Computed values

Within DFT-HSE06, ordered Mg0.2Zn0.8Se (I-4) is found to have a mean atomic volume of 23.8 Å³ per atom.
Sc2SbAsO6 (Pm) was studied in MACE-MPA-0+D3(BJ) (machine-learned potential), where its mean atomic volume equals 14.9 Å³ per atom.
Within DFT (LDA), ordered Ba0.5Ca0.5Al2Se2Te2 (C222) is found to have a mean atomic volume of 28.5 Å³ per atom.
Within DFT-r2SCAN, Ti8Al2C3NO2 (Cm) is found to have a mean atomic volume of 11.7 Å³ per atom.
ordered Hf0.5Ti0.5NbO4 (Cmm2) was studied in MACE-MPA-0 (machine-learned potential), where its mean atomic volume equals 12.1 Å³ per atom.
RbNiInCl6 (P312) was studied in DFT-r2SCAN, where its mean atomic volume equals 29.2 Å³ per atom.
Within DFT-PBEsol, In4PtMg (I4/mcm) is found to have a mean atomic volume of 21.7 Å³ per atom.
InPtSr (P-62m) was studied in DFT-r2SCAN, where its mean atomic volume equals 24.4 Å³ per atom.
Within DFT-HSE06, pyrite-type GeN2 (Pa-3) is found to have a mean atomic volume of 8.4 Å³ per atom.
Within DFT-PBEsol, SrAsP2 (P-1) is found to have a mean atomic volume of 22.8 Å³ per atom.
Within DFT-PBEsol, Au4In2Sb (R-3m) (remark: doubtful: it relaxed to a cell whose proportions differ from the given one's by over 8%) is found to have a mean atomic volume of 21.2 Å³ per atom.
WSi3O8 (C222) was studied in SOGGA11, where its mean atomic volume equals 9.6 Å³ per atom.
Within DFT-r2SCAN, Nb2PbBa2O8 (R-3m) is found to have a mean atomic volume of 17.1 Å³ per atom.
Ba4Si2SeS7 (P1) was studied in DFT-HSE06, where its mean atomic volume equals 27.8 Å³ per atom.
Within PET-MAD-S 1.6 (machine-learned potential), TaZrC (P2/m) is found to have a mean atomic volume of 15.4 Å³ per atom.
SnTiSrBaO6 (F-43m) was studied in DFT-r2SCAN, where its mean atomic volume equals 13.1 Å³ per atom.